Simulation summary

Q: What does r²SCAN give for Si-site Cu in Ba₃Ga₄Si₂ (space group C2/m, no. 12) (on 1 of 6 sublattice sites)?
A: The DOS near EF (about ±0.4 eV) is 0.483 states/eV per atom.

Task: estimate the HSE result for the neutral As vacancy (next to 3 Ni) in Sr₂NiCuAs₂ (space group P6̄m2, no. 187) (calculated in a cell of 24 atoms) (remark: doubtful).
Answer: DOS near EF (about ±0.4 eV) 0.262 states/eV per atom

Task: estimate the GGA-PBEsol result for N-site C in ZrTiN (space group Pmn2₁, no. 31) (on 1 of 8 sublattice sites).
Answer: DOS near EF (about ±0.4 eV) 0.572 states/eV per atom

Task: estimate the GGA-PBEsol result for Ni₆AgCu (space group P1̄, no. 2) (remark: doubtful: it relaxed to a cell whose proportions differ from the given one's by over 8%).
Answer: DOS near EF (about ±0.4 eV) 1.362 states/eV per atom, electron spin polarization in an energy window around EF -55.23 % and max. atomic spin moment ms 0.558 μB

Q: What does HSE give for Ti₃CuPt₂ (space group P4/mmm, no. 123)?
A: The DOS near EF (about ±0.4 eV) is 0.810 states/eV per atom.

Task: estimate the rev-vdW-DF2 result for VSn2TaTe8 (space group P2/m).
Answer: DOS near EF (about ±0.4 eV) 0.569 states/eV per atom, electron spin polarization in an energy window around EF 18.29 % and max. atomic spin moment ms 0.986 μB

Task: estimate the GGA-PBEsol result for Ni-site Pd (next to 4 Cu and 8 Ni) in Ni₃Cu (space group C2/m, no. 12) (on 1 of 27 sublattice sites).
Answer: DOS near EF (about ±0.4 eV) 1.342 states/eV per atom, electron spin polarization in an energy window around EF -52.80 %, net spin magnetisation per cell 13.81 μB and max. atomic spin moment ms 0.554 μB

Task: estimate the HSE result for Ni₅Si (space group Pmmn, no. 59).
Answer: DOS near EF (about ±0.4 eV) 0.279 states/eV per atom, electron spin polarization in an energy window around EF -27.73 % and max. atomic spin moment ms 0.797 μB